- Ta3FeCo7Sn (R3m, No. 160), under 6 GPa: PBEsol volumetric change -2.349 %
- InGaNSb (P3m1), at 6 GPa: r²SCAN volumetric change -9.716 %
- FeNiF6 (R-3), at 4 GPa: r²SCAN volumetric change -8.256 %
- cinnabar (HgS) (P3221), at 2 GPa: HSE06+D3 (remark: doubtful: two programs disagree under rev-vdW-DF2) volumetric change -9.682 %
- In3Y4BN8 (P3m1, No. 156), under 2.5 GPa: HSE06 volumetric change -1.851 %
- Li2BeSnSe4 (I-4, No. 82), under 1.5 GPa: HSE06 volumetric change -3.483 %
- MoMn3Pd12 (P4/mmm, No. 123), under 3 GPa: PBEsol volumetric change -1.473 %
- TiMo2S8 (P-3m1), at 1 GPa: r²SCAN+D3(BJ) volumetric change -3.922 %
- WS2 (P-6m2, No. 187), under 2 GPa: HSE06+D3 volumetric change -4.474 %
- Au2InBi2 (P63/mmc, No. 194), under 8 GPa: r²SCAN volumetric change -8.268 %
- LaNbVSi2C (P4/mmm), at 5 GPa: PBEsol volumetric change -2.955 %
- Cd5S3SeTe (R3m, No. 160), under 2 GPa: r²SCAN volumetric change -2.591 %